Simulation summary

DFT-PBEsol predicts that the (11-20) facet of rhombohedral NbV2C2 (space group R-3m, #166) (film thickness 7.5 Å) has a net magnetic moment μ of 0.10 μB per atom. HSEsol gives Ge substituting for Al in PdAl (space group P213) (1 in 16) a mean density of states in a window of roughly ±0.4 eV centred on EF of 0.176 states/eV per atom. SevenNet-0 (machine-learned potential) predicts that monoclinic Ni10HgAu (space group C2/m, #12) has a Voigt–Reuss–Hill shear modulus of 48.13 GPa, a polycrystalline Young's modulus (Hill) of 132.7 GPa, a highest zone-center phonon frequency of the computed cell of 267.5 cm^-1, a Ni5Au–Ni5Hg mixing energy (Cmmm endmembers as reference) of -11.92 meV/atom, a Poisson's ratio from the Hill-averaged bulk and shear moduli of 0.378 and a polycrystalline longitudinal sound velocity of 4.681 km/s. r2SCAN+rVV10 predicts that the neutral Se vacancy in cubic VNi3Se4 (space group P-43m, #215) (32-atom supercell) has a mean density of states in a window of roughly ±0.4 eV centred on EF of 0.756 states/eV per atom. DFT-r2SCAN predicts that Au2Ag8Zn (space group C2/m) has a mean density of states in a window of roughly ±0.4 eV centred on EF of 0.254 states/eV per atom. HSEsol predicts that the (010) surface of Cd4HgS3Se2 (space group Imm2) (10.5 Å film) has an electron affinity of 4.48 eV. DFT-r2SCAN predicts that the (11-20) facet of rhombohedral InNiO3 (space group R3c, #161) (film thickness 10.4 Å) has a net magnetic moment μ of 0.20 μB per atom. rMS-RPBEl gives orthorhombic ordered PtGe0.5Si0.5 (space group Pmc21, #26) a mean density of states in a window of roughly ±0.4 eV centred on EF of 0.261 states/eV per atom.